First-principles data

Formula & Symmetry & Case & Method & Remark & Isotropic hyperfine coupling constant of ¹⁷⁷Hf [MHz] & Dipolar ¹⁷⁷Hf hyperfine coupling constant T (A∥ = a$_{iso}$ + 2T) [MHz] \\
\hline
monoclinic HfO$_2$ & P2$_1$/c & Nb incorporated on the Hf sublattice adjacent to interstitial O, charge 0, spin 1/2, about C1 symmetry, nucleus: Hf with 8 O at 2.04 to 2.36 Å, 2.18 Å from the atom with the most spin & DD-PBE0 on HSE06 geometries & this charge is never the stable one; the isotropic part lacks core polarization & -20.2 & -0.66 \\
ordered Hf$_{0.5}$Zr$_{0.5}$O$_2$ & Pc & Pt incorporated on the Hf sublattice, polar orthorhombic phase, Hf and Zr in alternate (001) planes, charge -1, spin 1/2, about C1 symmetry, nucleus: Hf with 7 O at 2.06 to 2.25 Å, 3.57 Å from the atom with the most spin & r²SCAN on HSE06 geometries & hardly checked against measurements for such a metal; the isotropic part lacks core polarization & -1.77 & 0.33 \\
theta-Al$_2$O$_3$ & - & Hf incorporated on the Al sublattice adjacent to an O-site vacancy, charge 0, spin 1/2, on the Al site with 6 O at a mean 1.93 Å and the O site with 3 Al at a mean 1.79 Å, about Cs symmetry, nucleus: Hf with 5 O at 2.07 to 2.27 Å, part of the defect and with the most spin & HSE06 & hardly checked against measurements for such a metal; the orbital term is left out, and may be large; the isotropic part lacks core polarization & 26.7 & -16.9 \\
α-quartz SiO$_2$ & - & Hf incorporated on the Si sublattice adjacent to P incorporated on the Si sublattice, charge 0, spin 1/2, about C1 symmetry, nucleus: Hf with 5 O at 1.91 to 2.82 Å, part of the defect, 3.17 Å from the atom with the most spin & DD-PBE0 on HSE06 geometries & this charge is never the stable one; the isotropic part lacks core polarization & 2.12 & 0.20 \\
HfSiO$_4$ & I4$_1$/amd & Y incorporated on the Hf sublattice adjacent to a H interstitial defect, charge -1, spin 1/2, about C1 symmetry, nucleus: Hf with 8 O at 2.09 to 2.33 Å, 4.07 Å from the atom with the most spin & HSE06 & this charge is never the stable one; the isotropic part lacks core polarization & 19.5 & 1.54 \\